Calculated properties

With rev-vdW-DF2, we obtain for Mg replacing Cu at the coincidence interface between the Al-terminated (001) face of θ-phase CuAl$_2$ and a graphene bilayer (one solute atom per 1.08 nm², matched at 3:20 surface cells, rotated by 15°, graphene strained by 3.5% and -0.4%) (remark: the same calculation in r2SCAN missed its lab check; an idealized interface, with no sites tried inside the graphene; a lower, rearranged form isn't counted; may depend strongly on the coverage; a lower, rearranged form on a fracture surface isn't counted) a solute-induced change in the work of separation per solute atom in the Rice-Wang model, solute on the CuAl$_2$ side after fracture (negative = embrittling) of -0.01 eV. Calculations on gold at the Σ3 (111)[1$\bar{1}$0] symmetric tilt grain boundary in fcc copper (one solute atom per 0.66 nm²) with RPBE (remark: only its sign in r2SCAN was checked against measurements) yield a ΔW$_{sep}$ per solute atom (Rice-Wang), solute at the most stable site of either fracture surface, negative for embrittlement of -0.53 eV. With DFT (PBEsol), we obtain for the Co_Si substitutional defect at the Σ11 (113) symmetric [1$\bar{1}$0]-tilt grain boundary in fluorite NiSi$_2$ (one solute atom per 0.72 nm²) (remark: not checked against measurements; the cut leaves faces that lie above the crystal's plain ones) a Rice-Wang strengthening energy per solute atom (positive = strengthening, negative = embrittling), solute left at its as-cleaved site of 1.45 eV. With r2SCAN meta-GGA, we obtain for V at the coincidence interface of Cu(111) with Ru(0001) (one solute atom per 0.72 nm², matched at 13:12 surface cells, rotated by 16.1°, Ru strained by -2.7% and -2.7%) (remark: this method missed its lab check; an idealized interface, with no sites tried inside the Ru; the conductor would break within itself first) a Rice-Wang change in work of separation per solute atom, solute on the Ru fracture surface (negative if embrittling) of 0.39 eV and an areal change in interface separation energy caused by the solute, solute left on the Ru surface of 0.09 J m⁻². With DFT (PBEsol), we obtain for In at the coincidence interface of Mo(110) with Ta-terminated WC-type TaN(0001) (one solute atom per 1.05 nm², matched at 15:14 surface cells, rotated by 0.4°, TaN strained by 1.4% and -0.7%) (remark: the same calculation in r2SCAN missed its lab check; an idealized interface, with no sites tried inside the TaN) a Rice-Wang change in work of separation per solute atom, solute on the Mo fracture surface (negative if embrittling) of -1.86 eV. With r2SCAN meta-GGA, we obtain for Ru substituting for Ni at the coincidence interface of NiAl(110) with N-terminated wurtzite AlN(000$\bar{1}$) (one solute atom per 0.93 nm², matched at 8:11 surface cells, rotated by 12.4°, AlN strained by 3.7% and -2.7%) (remark: this method missed its lab check; an idealized interface, with no sites tried inside the AlN; the conductor would break within itself first) a solute-induced change in the work of separation per solute atom in the Rice-Wang model, solute on the NiAl side after fracture (negative = embrittling) of 0.26 eV and a solute-induced change in the work of separation per unit area, with the solute left on the NiAl fracture surface of 0.04 J m⁻². With r2SCAN meta-GGA, we obtain for V at the coincidence interface of Rh(111) with Al-terminated α-Al2O3(0001) (one solute atom per 0.75 nm², matched at 3:1 surface cells, rotated by 30°, Al2O3 strained by -2.2% and -2.2%) (remark: this method missed its lab check; an idealized interface, with no sites tried inside the Al2O3; the cell's two interfaces act on each other across the thin layer; the host has moments that may be an artifact) a Rice-Wang change in work of separation per solute atom, solute on the Rh fracture surface (negative if embrittling) of -0.06 eV and an areal change in interface separation energy caused by the solute, solute left on the Rh surface of -0.01 J m⁻². Calculations on C substituting for Si at the coincidence interface of tetragonal MoSi2(110) with TiN(001) (one solute atom per 1.06 nm², matched at 6:12 surface cells, rotated by 1.7°, TiN strained by 2.7% and -3.8%) with DFT (PBEsol) (remark: the same calculation in r2SCAN missed its lab check; an idealized interface, with no sites tried inside the TiN) yield a solute-induced change in the work of separation per solute atom in the Rice-Wang model, solute on the TiN side after fracture (negative = embrittling) of 2.10 eV. Calculations on Be at the coincidence interface of Cu(111) with N-terminated TiN(111) (one solute atom per 0.66 nm², matched at 4:3 surface cells, rotated by 30°, TiN strained by -2.4% and -2.4%) with RPBE (remark: the same calculation in r2SCAN missed its lab check; an idealized interface, with no sites tried inside the TiN) yield a Rice-Wang change in work of separation per solute atom, solute on the Cu fracture surface (negative if embrittling) of 1.06 eV. With RPBE+D4, we obtain for P at the coincidence interface of Mo(110) with two sheets of graphene (one solute atom per 1.12 nm², matched at 16:22 surface cells, rotated by 6.2°, graphene strained by -0.1% and -2.6%) (remark: the same calculation in r2SCAN missed its lab check; an idealized interface, with no sites tried inside the graphene; its dispersion energy is unsure; its electronic state is unsure) a change in work of separation per solute atom (Rice-Wang model, solute left on the graphene surface, negative for embrittlement) of 5.90 eV. With RPBE, we obtain for Zr→Rh substitution (Zr in place of Rh) at the Σ3 (111)[1$\bar{1}$0] symmetric tilt GB in CsCl-structure RhAl (one solute atom per 0.61 nm²) (remark: not checked against measurements; the fracture surfaces are metastable) a ΔW$_{sep}$ per solute atom (Rice-Wang), solute at the most stable site of either fracture surface, negative for embrittlement of -0.25 eV. Calculations on O at the Cu(111)/W(110) coincidence interface (one solute atom per 1.11 nm², matched at 10:8 surface cells, rotated by 5.3°, W strained by -0.3% and -2.3%) with DFT (PBEsol) (remark: the same calculation in r2SCAN missed its lab check; an idealized interface, with no sites tried inside the W; the conductor would break within itself first) yield a Rice-Wang change in work of separation per solute atom, solute on the W fracture surface (negative if embrittling) of -2.91 eV.